| Formula | Symmetry | Functional | Remark | Energy of formation [eV per atom] |
|---|---|---|---|---|
| Nb₃Si₂ | P4/mbm, #127 | N12 | - | -0.87 |
| La2Bi4O8BrCl | I4/mmm | MS0 | doubtful: it includes the strain energy of another functional's geometry | -2.06 |